When Hf on Zr's site next to interstitial O in monoclinic ZrO2 (P21/c) (charge -1, spin 1/2, about C1 symmetry, nucleus: Zr with 8 O at 2.07 to 2.36 Å, 2.21 Å from the atom with the most spin) is calculated with PBEsol on HSE06 geometries (remark: this charge is never the stable one; the isotropic part is numerically unsure by about 3 MHz; the isotropic part lacks core polarization), the ⁹¹Zr isotropic hyperfine coupling constant is 9.74 MHz.
We ran r²SCAN on HSE06 geometries on C on O's site next to C on O's site in HfZrO4 (Pc) (polar orthorhombic phase, Hf and Zr in alternate (001) planes, charge +1, spin 1/2, on the O site with 2 Hf and 2 Zr at a mean 2.19 Å and the O site with 2 Hf and 2 Zr at a mean 2.19 Å, about C1 symmetry, nucleus: Zr with 5 O at 2.04 to 2.25 Å and 2 C at 2.24 to 2.27 Å, 2.24 Å from the atom with the most spin) (remark: hardly checked against measurements for such a metal; this charge is never the stable one; much of the isotropic part may be the PAW potential's error; the isotropic part is numerically unsure by about 3 MHz; the orbital term is left out, and may be large; the isotropic part lacks core polarization; in a test radical the isotropic part was over 25% off the all-electron value) and found that its ⁹¹Zr isotropic hyperfine coupling constant is 21.4 MHz.